Simulation summary

DFT-r2SCAN gives Al substituting for Zn (next to 4 Au and 4 Rh) in Rh3AuZn4 [Pmmm] (1 in 16) a unit cell dimension a of 3.112 angstrom, a b of 4.212 angstrom, a lattice constant c of 8.409 angstrom, an average bond length at the dopant site (8 nearest neighbors) of 2.580 angstrom and a change in average atomic volume of 0.072 %.

r2SCAN+D3(BJ) gives substitutional antimony on the tin site (Sb_Sn) (next to 3 S and 3 Se) in NbSn₄S₈Se₂ [P3̄m1] (on 1 of 16 sublattice sites) a unit cell dimension a of 3.641 angstrom, a lattice constant c of 29.96 angstrom, an average bond length at the dopant site (6 nearest neighbors) of 2.660 angstrom and a change in average atomic volume of 0.195 %.

DFT-PBEsol gives substitutional gadolinium on the indium site (Gd_In) in cadmium indate [I4₁/amd] (on 1 of 8 sublattice sites) a unit cell dimension a of 6.537 angstrom, a lattice constant c of 9.234 angstrom, an average bond length at the dopant site (6 nearest neighbors) of 2.285 angstrom and a change in average atomic volume of 1.656 %.

DFT-r2SCAN gives Si substituting for Sn in BeAg2SnS4 [I-42m] (1 in 4) a unit cell dimension a of 5.182 angstrom, a lattice constant c of 12.29 angstrom, an average bond length at the dopant site (4 nearest neighbors) of 2.165 angstrom and a change in average atomic volume of -2.499 %.

DFT-PBEsol gives AsTeS₂ [P1] a unit cell dimension a of 4.686 angstrom, a b of 5.923 angstrom and a lattice constant c of 8.545 angstrom.

DFT-r2SCAN gives HfCoSi₃ [Cmmm] a unit cell dimension a of 3.819 angstrom, a b of 20.37 angstrom, a lattice constant c of 3.753 angstrom, a density of 7.319 g/cm^3, a mean distance to the closest neighbouring atom of 2.299 angstrom and a minimum atomic pair distance r_min of 2.129 angstrom.

DFT-r2SCAN predicts that substitutional chromium on the yttrium site (Cr_Y) in wakefieldite (yttrium orthovanadate) (on 1 of 8 sublattice sites) has a unit cell dimension a of 7.036 angstrom, a lattice constant c of 6.316 angstrom, an average bond length at the dopant site (8 nearest neighbors) of 2.275 angstrom and a change in average atomic volume of -2.084 %.

DFT-HSE06 predicts that substitutional molybdenum on the vanadium site (Mo_V) in ScAgV₂O₇ [C2] (on 1 of 6 sublattice sites) has a unit cell dimension a of 7.280 angstrom, a b of 8.691 angstrom, a lattice constant c of 4.990 angstrom, an average bond length at the dopant site (4 nearest neighbors) of 1.816 angstrom and a change in average atomic volume of 1.401 %.

DFT-r2SCAN gives ordered Sn₀.₅Ge₂Si₀.₅N₄ [I4̄] a unit cell dimension a of 6.863 angstrom and a lattice constant c of 6.888 angstrom.

DFT-HSE06 predicts that barium zirconate [I4/mcm] has a unit cell dimension a of 5.927 angstrom, a lattice constant c of 8.386 angstrom, a density of 6.235 g/cm^3, a mean distance to the closest neighbouring atom of 2.260 angstrom and a mean nearest-neighbour (NN) distance of zirconium for a coordination number of 6 of 2.097 angstrom. In experiments on BaZrO3 (cubic, Pm-3m), the density is 6.26 g/cm³ (theoretical density).

DFT-r2SCAN gives substitutional cobalt on the copper site (Co_Cu) in Cu₂HgSiSe₄ [Pmn2₁] (on 1 of 8 sublattice sites) a unit cell dimension a of 8.033 angstrom, a b of 6.798 angstrom, a lattice constant c of 6.611 angstrom, an average bond length at the dopant site (4 nearest neighbors) of 2.415 angstrom and a change in average atomic volume of 0.152 %.

DFT-HSE06 gives substitutional selenium on the oxygen site (Se_O) (4-fold site) in perovskite YGaO₃ (on 1 of 24 sublattice sites) a unit cell dimension a of 5.532 angstrom, a b of 7.769 angstrom, a lattice constant c of 5.326 angstrom, an average bond length at the dopant site (4 nearest neighbors) of 2.478 angstrom and a change in average atomic volume of 4.612 %.

DFT-PBEsol gives F substituting for O (next to 4 La) in La2NbO5 [I4/m] (1 in 20) a unit cell dimension a of 8.914 angstrom, a lattice constant c of 6.116 angstrom, an average bond length at the dopant site (4 nearest neighbors) of 2.529 angstrom and a change in average atomic volume of -0.140 %.

DFT-r2SCAN predicts that PtGaSi [P4/nmm] has a unit cell dimension a of 4.126 angstrom, a lattice constant c of 5.861 angstrom, a density of 9.746 g/cm^3, a mean distance to the closest neighbouring atom of 2.504 angstrom and a minimum atomic pair distance r_min of 2.445 angstrom.

DFT-PBEsol predicts that Ag₂HgSnTe₄ [Fmm2] has a unit cell dimension a of 9.063 angstrom, a b of 9.099 angstrom, a lattice constant c of 12.71 angstrom, a density of 6.625 g/cm^3, a mean distance to the closest neighbouring atom of 2.747 angstrom and a mean nearest-neighbour (NN) distance of silver for a coordination number of 4 of 2.723 angstrom.

DFT-r2SCAN predicts that La4SnSb2 [I-42d] has a unit cell dimension a of 9.760 angstrom and a lattice constant c of 9.769 angstrom.